Calculations on the aqueous half-reaction [PtCl(OH)5]²⁻ + 2 H⁺ + 2 e⁻ ⇌ [PtCl(OH)3]²⁻ + 2 H2O with ωB97M-V/C-PCM//B3LYP-D4 with no outer waters (remark: the same calculation in ωB97M-V/SMD missed its lab check) yield an E° vs SHE of 0.93 V.
Calculations on the aqueous half-reaction [Sn(C6H5O7)(OH)2(H2O)]⁻ + 2 H⁺ + 2 e⁻ ⇌ [Sn(C6H5O7)(H2O)]⁻ + 2 H2O (ligand, in any protonation state: citrate) with ωB97M-V/SMD//B3LYP-D4 with 12 explicit outer waters (remark: the method's mean absolute error on like measurements is 0.19 V) yield an E° vs SHE of 0.05 V.
Calculations on aqueous [TiF2(OH)2(H2O)2] + H⁺ + e⁻ ⇌ [TiF2(OH)(H2O)3] with r2SCAN-D4/SMD//B3LYP-D4 with no outer waters (remark: the same calculation in ωB97M-V/SMD missed its lab check; the method's mean absolute error on like measurements is 0.26 V) yield an E° vs SHE of -0.89 V.
Calculations on the [Ru(C2H6O7P2)(H2O)4]⁺/⁰ couple in water (ligand, in any protonation state: 1-hydroxyethane-1,1-diphosphonate) with ωB97M-V/SMD//B3LYP-D4 with no outer waters and a literature proton hydration energy (remark: this method missed its lab check; the method's mean absolute error on like measurements is 0.49 V) yield an E° vs SHE of 0.50 V.